Compound	Case	Functional	Remark	Solute binding energy at the most stable site relative to an interstitial site in bulk W, negative if bound [eV]
O at the Σ3 (112)[1-10] symmetric tilt grain boundary in bcc W	one solute atom per 0.74 nm²	PBEsol	the same calculation in r2SCAN missed its lab check	-1.67
N at the coincidence boundary between W (001) and TiN (001)	Γ = 1/0.80 atoms/nm², 8:9 interface supercell, twisted by 45°, TiN lattice strained -0.2% and -0.2%	RPBE	not checked against measurements; an idealized interface, with no sites tried inside the TiN	-3.15